double perovskite MgPb2TeO6 [Fm-3m], +0.75% biaxial strain in the (001) plane | r2SCAN meta-GGA | electron band mass: 0.49 m0
orthorhombic Ga3AlP4 [Amm2], at 6 GPa | PBE+D3 (remark: doubtful) | electron band mass: 0.43 m0
SnSi4C5 [I-4m2] | GFN1-xTB (tight binding) | electron band mass: 0.44 m0
tetragonal ScHf2TaO8 [I-4] | DFT (PBE) | electron band mass: 1.76 m0
orthorhombic BaTiO3, +1.5% biaxial strain in the (010) plane | DFT-LDA | electron band mass: 0.73 m0 [measured: unstrained BaTiO3 (phase not stated): electron mass 10 m_e (smallest effective mass, slightly oxygen-deficient)]
hexagonal AlB3N4 [P-6m2], at 2 GPa | DFT-LDA | electron band mass: 0.53 m0
In2Ga2SSe3, freestanding sheet, -0.75% biaxial strain in its plane | DFT (PBE) | electron band mass: 0.22 m0
orthorhombic GeS [Pnma], -1% uniaxial strain along [001] | DFT-LDA | electron band mass: 0.19 m0
tetragonal AlPO4 [I-4] | DFT (PBEsol) | electron band mass: 0.56 m0
monoclinic BiSeS [C2/m] | optB88-vdW | electron band mass: 0.26 m0
Cd5ZnS6 [Cm] | GLLB-SC | electron band mass: 0.17 m0
tetragonal CaPbZr2O6 [P4/mmm] | DFT (PBEsol) (remark: doubtful) | electron band mass: 0.69 m0
monoclinic HfPtS4 [P2/m] | r²SCAN+D3(BJ) | electron band mass: 0.44 m0
hexagonal PI3 [P63] | rev-vdW-DF2 | electron band mass: 0.77 m0
monoclinic Sc3InN4 [C2/m], -1.5% biaxial strain in the (001) plane | revTPSS | electron band mass: 0.33 m0
orthorhombic InB7N8 [Imm2] | DFT-LDA (remark: doubtful) | electron band mass: 0.83 m0
orthorhombic Sr2SCl2 [Ibam] | DFT-LDA (remark: doubtful: it relaxed to a cell whose proportions differ from the given one's by over 8%) | electron band mass: 0.42 m0
monoclinic Si8CGe7 [C2], +1.5% biaxial strain in the (001) plane, other dimensions held | DFT-LDA | electron band mass: 0.28 m0
Sr4Sb2O [I4/mmm], on the lattice of Ca4Sb2O | RPBE | electron band mass: 0.17 m0
hexagonal WMoTe4 [P-6m2] | DFT-LDA | electron band mass: 0.45 m0
orthorhombic Ga4P3As [Amm2] | r2SCAN meta-GGA (remark: doubtful: the result may have an error that comes from the set-up or the analysis) | electron band mass: 0.24 m0
TaVO5 [P21/m], +1.2% biaxial strain in the (001) plane | DFT (PBE) | electron band mass: 2.62 m0
trigonal LaLuO3 [P3m1] | SCAN (remark: doubtful) | electron band mass: 1.43 m0
rhombohedral LiVF3 [R-3], +1% biaxial strain in the (0001) plane | WC (remark: doubtful) | electron band mass: 4.72 m0